Simulation summary

orthorhombic Co3Ga in Cmcm, ferromagnetic order
functional: DFT-HSE06
remark: doubtful: the cell isn't fully relaxed
density of electronic states g(E) within roughly 0.2 eV on either side of the Fermi level: 0.302 states/eV per atom
spin polarization around the Fermi energy: -21.59 %
largest local spin magnetic moment μ_spin: 2.218 μB

hexagonal Mn6NiAs2 in P-62m
functional: DFT-PBEsol
remark: doubtful
density of electronic states g(E) within roughly 0.2 eV on either side of the Fermi level: 0.785 states/eV per atom
spin polarization around the Fermi energy: -28.68 %
largest local spin magnetic moment μ_spin: 3.056 μB